Computed values

| compound | space group | case | method | remark | result |
|---|---|---|---|---|---|
| TiCo$_2$Be | Fm$\bar{3}$m, cubic | - | DFT (PBEsol) | - | average band velocity magnitude at E$_F$ 3.373 10⁵ m/s |
| In2Cu | P4/mmm | at 20 GPa | SCAN | doubtful | average band velocity magnitude at E$_F$ 11.99 10⁵ m/s |
| MgAgAs-type ErNiSb | - | under biaxial strain of -2.25% in the (001) plane | DFT (PBEsol) | - | average band velocity magnitude at E$_F$ 0.506 10⁵ m/s; degree of spin polarisation around E$_F$ -92.80 %; largest atomic spin magnetic moment 2.640 Bohr magnetons; mean in-plane stress σ$_∥$ (positive = tensile) -5.166 GPa |
| Mn$_2$PBr | R3m, rhombohedral | - | rev-vdW-DF2 | - | average band velocity magnitude at E$_F$ 2.029 10⁵ m/s; largest atomic spin magnetic moment 3.467 Bohr magnetons |